r2SCAN+rVV10 run on triclinic BeHPO4·5H2O [P1] finished: energy of formation = -1.46 eV/atom
r²SCAN run on tetragonal AsBa4BiO [I4mm] finished: energy of formation = -1.75 eV/atom